Simulation summary

r²SCAN on HSE06 geometries gives a defect pair of Fe at the Ga position and B at the Ga position in wurtzite GaN (#186) (charge 0, spin 5/2, about C1 symmetry, nucleus: N with 3 Ga at 1.95 Å and 1 Fe at 1.96 Å, 1.96 Å from the atom with the most spin) a quadrupole coupling eQVzz/h of ¹⁴N of -0.77 MHz and a net spin on the atom (in its Voronoi cell) of 0.194 electrons.

r²SCAN on HSE06 geometries predicts that a N antisite on the B site in BN (#216) (charge -1, spin 1/2, about Cs symmetry, nucleus: N with 4 B at 1.54 to 1.57 Å, 2.38 Å from the atom with the most spin, mean of 2 alike) has a quadrupole coupling eQVzz/h of ¹⁴N of -0.39 MHz and a net spin on the atom (in its Voronoi cell) of 0.019 electrons.

r²SCAN on HSE06 geometries predicts that a defect pair of Mg at the Al position and Mg at the Al position in wurtzite AlN (charge -1, spin 1/2, about Cs symmetry, nucleus: N with 3 Al at 1.85 to 1.87 Å and 1 Mg at 2.06 Å, 3.12 Å from the atom with the most spin) has a quadrupole coupling eQVzz/h of ¹⁴N of 0.49 MHz and a net spin on the atom (in its Voronoi cell) of 0.096 electrons.